According to PBE, the (001) surface of PtPd2 [I4/mmm] (11.9 Å film) has a density of states within about 0.2 eV of the Fermi energy of 2.048 states/eV per atom.
At the PBEsol level, Mo1 Pt2(010) [#71] (9.8 Å film) shows a density of states within about 0.2 eV of the Fermi energy of 0.864 states/eV per atom.
At the r²SCAN+D3(BJ) level, Mo4S3Se3Te2 [P3m1] shows a lattice parameter a of 3.304 Å and a lattice constant c of 26.12 Å.
According to PBE, O2 Sn1(0001) [#152] (6.3 Å film) has an EA of 6.27 eV. Measurements on O2 Sn1 (P42/mnm) find an electron affinity of 4.8 eV.
According to PET-OMat-S (machine-learned potential), Cl1 Cr2 N1 [#156] has a ΔE_f of -0.40 eV per atom.
At the PBEsol level, a neutral Sr vacancy in SrGa2 [P6/mmm] (24-atom cell) shows a density of states within about 0.4 eV of the Fermi energy of 0.519 states/eV per atom.
At the PW91 level, Rb substituting for Ba (site 2 of 2) in Ba3Hf2SnO9 [P4/mmm] (1 in 6) (remark: doubtful: it includes the strain energy of another functional's geometry) shows a substitution energy E_sub of 4.51 eV.
According to r²SCAN, Ge1 Si1 Ta1 [#8] has a ρ_calc of 10.20 g/cm3, an average nearest-neighbor distance of 2.705 Å, a lattice parameter a of 8.942 Å, a lattice parameter b of 3.318 Å, a lattice constant c of 12.99 Å and a conventional unit cell angle β of 107.8 °.
At the PBE level, a neutral W vacancy in WO3 [P-421m] (32-atom cell, O-rich) (remark: doubtful: it includes the strain energy of another functional's geometry) shows a defect formation energy of 3.70 eV.
At the optB88-vdW level, a freestanding sheet of Hf1 Ta1 Te4 [#10] (2 layers) shows a work function Φ of 4.70 eV.
According to r²SCAN, Cr1 Mo1 N6 W4 [#1] has a computed VBM–CBM gap of 0.00 eV.
At the PBEsol level, Ge2 O6 Ti1 [#5] shows a volume per atom of 15.2 Å³/atom.